Computed values

With r2SCAN+rVV10, we obtain for a C atom (bonded to 3 H and C; C-C 1.51 Å; one of 6 alike) of intact adsorbed Ti(OiPr)4 on clean Cu(111) surface (adsorption density 0.67 nm⁻²) a d(C–H) of 1.09 angstrom and a height z (z = 0 at the top heavy atom of the adsorbate-free surface) of 3.7 angstrom.
With rev-vdW-DF2, we obtain for an ordered monolayer of the alkyne C14H26 (R-C≡CH → RCC* + ½ H2, R = dodecyl) on bare Ta(110) surface (2-molecule cell, 3.72 molecules/nm²) a number of gauche defects in the chains of 0 per cell, a mean number of surface anchoring bonds of 6 per molecule and an avg. bond length, adsorbate C to substrate Ta of 2.23 angstrom.
Calculations on the reaction N2H4* → NH2NH* + H* on Rh(111) precovered with 1.9 (EtCp) per nm² (1.57 nm² cell) with r2SCAN+rVV10//rev-vdW-DF2 (remark: the same calculation in rev-vdW-DF2 missed its lab check on clean surfaces' barriers; the slab's lower magnetic state isn't used; the clean surface's cell may differ in width) yield a TS energy shift, covered minus clean surface, gas-referenced of 0.49 eV.
Calculations on SiFI2* → SiFI* + I* on Si-terminated HfSi(210) (b < c < a) with r2SCAN+rVV10//rev-vdW-DF2 (remark: the same calculation in rev-vdW-DF2 missed its lab check) yield an E_a from the adsorbed reactant of 0.10 eV.
With HSE06 on r2SCAN geometries, we obtain for an O atom (bonded to 2 In and 2 Ga; 3.89 Å from the defect) at an O vacancy (charge +2; the missing O was bonded to 3 In and 1 Ga; nearest metals In at 2.3 Å, Ga at 2.4 Å, In at 2.5 Å, In at 3.2 Å and Ga at 3.5 Å) in amorphous In-Ga oxide (In:Ga = 2:1) (remark: such values missed their lab check; a learned potential made the glass) a ¹⁷O quadrupole coupling C_Q (eQV_zz/h) of 3.16 MHz.
Calculations on t-HfO2 (space group P42/nmc) co-doped with 6.25% Al and 6.25% Gd on cation sites plus 3.12% compensating V_O per O site (σ = 0, single SQS configuration, Hf28Al2Gd2O62) with DFT (PBEsol) (remark: not checked against measurements; the tetragonal cell is distorted, and is tetragonal only on average) yield a mean optical dielectric constant of 4.96.
With DFT (r2SCAN), we obtain for an O atom (bonded to 3 Ga; 2.55 Å from the defect) at interstitial H (charge -1; as H on metal; nearest metals Ga at 1.6 Å, Ga at 1.7 Å, Ga at 2.7 Å, Ga at 3.1 Å and Ga at 3.1 Å) in amorphous In-Ga oxide (In:Ga = 1:5) (remark: such values missed their lab check; a learned potential made the glass; usually not the lowest form at this charge) a ¹⁷O quadrupole coupling C_Q (eQV_zz/h) of 5.82 MHz and a η (EFG) of 0.17.
With DD-PBE0 on HSE06 geometries, we obtain for La on Zr's site next to W on Hf's site in HfZrO4 (space group Pc) (polar orthorhombic phase, Hf and Zr in alternate (001) planes, charge 0, spin 1/2, about C1 symmetry, nucleus: W with 7 O at 1.85 to 2.28 Å, part of the defect and with the most spin) an atomic spin population (Voronoi partitioning) of 0.747 electrons.
With DFT (r2SCAN), we obtain for interstitial H at a vacancy Frank partial dislocation in silicon (space group Fd-3m) (Burgers vector 1/3⟨111⟩, line along ⟨110⟩, fault plane (111), core structure: 5/7 ring, with every atom fourfold, one defect per 15.4 Å of line) (remark: this method missed its lab check) a defect–dislocation interaction energy at E_F = E_g/2 above the VBM, attraction counted as positive, charge 0 at the core and +1 in bulk of 0.82 eV, a binding energy to the dislocation in charge state +1 (positive = attractive) of 0.73 eV, a binding energy to the dislocation in charge state 0 (positive = attractive) of 1.04 eV and a binding energy to the dislocation in charge state -1 (positive = attractive) of 1.09 eV.
Calculations on Ni_i in amorphous TiO2 (charge q = +2, E_F − E_VBM = E_g/2, mean of the per-cell minimum-energy sites) with PBEsol on r2SCAN geometries (remark: not checked against measurements; a learned potential made the glass) yield an E_sol vs. bulk Ni of -0.48 eV and an insertion energy relative to an isolated Ni atom of -5.94 eV.
Calculations on an O atom (bonded to C and Al, and to Al of the surface) of intact adsorbed AlMe2(OiPr) on amorphous Al2O3 bearing 7.2 fluorine atoms per square nanometer (adsorption density 0.90 nm⁻²) with r2SCAN ΔSCF on r2SCAN+rVV10 geometries (remark: its lab check passed, but had no case like this; one small patch, and a learned potential made the glass; the surface is metastable, as it has a lower form; a bond of the surface opens) yield a BE(O 1s) relative to E_vac of the surface prior to adsorption (single-line experimental calibration) of 538.42 eV, an O 1s core-level shift with respect to the substrate line of 0.70 eV, a ΔBE_initial(O 1s) vs. substrate peak of 0.37 eV and a relaxation contribution to the O 1s chemical shift with respect to the substrate peak of 0.33 eV.
With DFT (r2SCAN), we obtain for an O atom (bonded to 2 In, 1 Ga and 1 Zn; to 1 In, 1 Ga and 1 Zn without the defect; 2.86 Å from the defect) at an O vacancy with one H 2.6 Å away (charge -1; as H on metal; the missing O was bonded to 1 In, 1 Ga and 2 Zn; the metals nearest to the vacant site are Ga at 1.6 Å, In at 1.7 Å, Zn at 2.2 Å, Zn at 2.3 Å and Zn at 3.6 Å) in amorphous mixed oxide of indium, gallium and zinc in the atomic proportions 2:1:1 (remark: such values missed their lab check; a learned potential made the glass; metals trap two of the electrons, and in HSE06 such forms are almost never as stable as charge +1) a ¹⁷O quadrupole coupling C_Q (eQV_zz/h) of 3.55 MHz and a η (EFG) of 0.06.